Within DFT-PBEsol, the band of the bend of CH bonded to two C (mixed with the C-C stretch of CH bonded to two C; O-C stretch of CH3 bonded to O; the 3rd highest in wavenumber of 8 such; one mode per cell) at the reacting site after the step O-H* + SiPh(OMe)3 → O-SiPh(OMe)2* + MeOH on (101)-oriented alpha-cristobalite SiO₂ with 4.9 Q3 Si-OH surface sites per nm² (A_cell = 1.6 nm²) (remark: not checked against measurements; another conformer than in r2SCAN+rVV10; the product may have lower forms; rough, from few k-points) is found to have a sum of the two in-plane components of the infrared intensity per cell of 9.8 km/mol.